First-principles data

Calculations on orthorhombic Cu2SnTe3 in Imm2 (pressure: 2 GPa) with PBEsol yield a density of states within about 0.2 eV of the Fermi level of 0.133 states/eV per atom.